Computed values

Compound & Space group & Case & Theory & Remark & Result \\
\hline
Ga3NSb2 & F222 & - & MACE-MPA-0 (machine-learned potential) & doubtful: it relaxed to a cell whose proportions differ from the given one's by over 8% & volume 22.2 Å³/atom \\
TiZn$_2$Ge & P4/mmm, #123 & in the unit cell of HfZn$_2$Ge & DFT (r2SCAN) & - & density of states within about 0.2 eV of the Fermi level 0.359 states/eV per atom; mean Fermi velocity 5.858 10⁵ m/s; Drude plasma energy (mean over directions) 5.067 eV; Drude plasma energy (in the basal plane) 5.224 eV; Drude plasma energy (along c) 4.738 eV; resistivity times mean free path, ρλ (mean over directions) 14.48 10⁻¹⁶ Ω m² \\
TiMoN$_2$ & I4$_1$/amd, #141 & - & PBEsol+DMFT & - & largest lasting moment of a d shell in the paramagnet 0.250 μB; largest instantaneous moment of a d shell 1.691 μB; mass enhancement of the quasiparticles 1.232 \\
NbZr$_2$CN$_2$ & I4mm, #107 & - & DFT (PBEsol) & - & elastic constant C33 591.7 GPa; elastic constant C44 134.9 GPa; Drude plasma energy (mean over directions) 6.585 eV; Drude plasma energy (in the basal plane) 7.552 eV; Drude plasma energy (along c) 4.002 eV; resistivity times mean free path, ρλ (mean over directions) 8.995 10⁻¹⁶ Ω m² \\
Ba$_4$RhAsBrCl & P2/m, #10 & - & DFT (r2SCAN) & - & highest zone-centre vibration of the computed cell 152.8 cm⁻¹; energy of mixing from Ba4RhAsBr2 and Ba4RhAsCl2 in the P2/m structure -1.879 meV/atom \\
Ti$_3$Co & Immm, #71 & +1.5% [100]/[001] shear strain & DFT (r2SCAN) & - & density of states within about 0.2 eV of the Fermi level 1.087 states/eV per atom; mean Fermi velocity 2.549 10⁵ m/s; energy relative to the unstrained cell 0.700 meV/atom; shear stress 1.013 GPa \\
InSbS$_3$ & Cmc2$_1$, #36 & +1.2% uniaxial deformation along [010] & PET-OMat-S+D3(BJ) (machine-learned potential) & - & lowest optical phonon at the zone centre (negative if imaginary) 30.72 cm⁻¹ \\
Nb$_3$AlC & Pm$\bar{3}$m, #221 & - & DFT (PBEsol) & - & formation energy -0.23 eV/atom \\
PbNbNO$_2$ & I4cm, #108 & - & DFT (r2SCAN) & - & volume 14.1 Å³/atom \\
Pb3Cd2S2Se3 & R3m & - & DFT (r2SCAN) & - & hole mass (harmonic mean over directions) 0.521 m_e \\
CaZrBi$_2$ & C2/m, #12 & - & DFT (PBEsol) & - & volume 28.9 Å³/atom \\
TlCdRhCl6 & P312 & -0.5% biaxial strain in the (10-10) plane & SCAN+rVV10 & - & energy relative to the unstrained cell 0.271 meV/atom; mean in-plane stress, positive in tension -0.157 GPa \\
BaZrS$_3$ & R$\bar{3}$c, #167 & - & DFT (PBEsol) & doubtful & mean electronic relative permittivity 10.44; long-wavelength refractive index (mean over directions) 3.231 \\
Ni4SnSiO8 & F-43m & - & DFT (LDA) & - & net magnetic moment 0.57 μB/atom \\
Ag$_3$As$_{11}$ & Cm, #8 & - & DFT (PBEsol) & - & volume 24.1 Å³/atom \\
Sc$_6$Bi$_2$PS$_3$ & C2/m, #12 & - & PET-OMAD-S (machine-learned potential) & without LO-TO splitting & highest zone-center phonon frequency 321 cm-1 \\
AgAsSnS$_4$ & Imma, #74 & - & hybrid DFT (HSE06) & - & computed smallest direct gap 1.420 eV \\
ordered GaP$_{0.25}$Sb$_{0.75}$ & Cm, #8 & -2.4% biaxial (001) strain at constant perpendicular cell length & optB88-vdW & - & density of states within about 0.2 eV of the Fermi level 0.034 states/eV per atom \\
SrCO3 & C2/m & on the lattice of BaCO3 & hybrid DFT (HSE06) & - & mean distance to the nearest neighbour 1.545 Å; mean distance from the Sr site to its first shell of neighbours 2.937 Å \\
LaIr$_2$B$_2$N & I4/mmm, #139 & -0.8% uniaxial deformation along [001] & HSE03 & - & computed band gap 0.00 eV \\
Rb2CsIrO6 & Fm-3m & - & DFT (PBEsol) & doubtful & hole mass (harmonic mean over directions) 7.220 m_e \\
Cu$_4$AgIn & Cmmm, #65 & - & DFT (PBEsol) & without LO-TO splitting & highest zone-center phonon frequency 223 cm-1 \\
Li3ClI2 & Imm2 & - & WC & - & bulk modulus 19 GPa \\
NaCl-type InSe & - & (001) biaxial strain, ε = +1.5% & DFT (r2SCAN) & doubtful: the k-mesh, or the interpolation on it, may be too coarse & energy relative to the unstrained cell 2.751 meV/atom; mean in-plane stress, positive in tension 0.753 GPa \\
SnSi4 & C2/m & on the lattice of GeSi4 & DFT (r2SCAN) & - & mean distance to the nearest neighbour 2.322 Å; mean distance from the Sn site to its 4 nearest neighbours 2.500 Å \\
HgZn$_2$SeTe$_2$ & Imm2, #44 & -0.5% uniaxial deformation along [010] & DFT (r2SCAN) & - & volume 28.7 Å³/atom \\
SnTaNbO6 & Cm & - & hybrid DFT (HSE06) & - & lowest optical phonon at the zone centre (negative if imaginary) -59.99 cm⁻¹ \\
MnIr$_2$Ga & Fm$\bar{3}$m, #225 & - & PET-OMat-S (machine-learned potential) & - & lowest optical phonon at the zone centre (negative if imaginary) 138.1 cm⁻¹ \\
W$_2$CSe$_2$ & R$\bar{3}$m, #166 & - & r²SCAN+D3(BJ)+SOC & - & volume 16.9 Å³/atom \\
Hg$_2$Zn$_4$SeTe$_5$ & P3m1, #156 & - & DFT (PBEsol) & - & elastic constant C44 17.37 GPa; Poisson's ratio (Hill average) 0.323; longitudinal speed of sound in a polycrystal 3.343 km/s; transverse speed of sound in a polycrystal 1.711 km/s; elastic Debye temperature 185.6 K \\
HfZr$_4$Ag & P4/mmm, #123 & - & hybrid DFT (HSE06) & - & computed band gap 0.00 eV \\
Cs$_2$MgI$_2$Cl$_2$ & I4/mmm, #139 & -0.75% uniaxial deformation along [100] & DFT (PBEsol) & - & static dielectric constant 8.7 \\